Simulation summary

According to DFT-HSE06, As substituting for Te (site 1 of 4) in InGa3Te4 [P3m1] (25% As) has a calculated energy gap between occupied and unoccupied states of 0.000 eV.